| crystal | space group | case | method | theoretical bandgap [eV] |
|---|---|---|---|---|
| AgGaSeTe | Cm, no. 8 | under uniaxial strain of -1.6% in the [001] direction | LDA | 0.00 |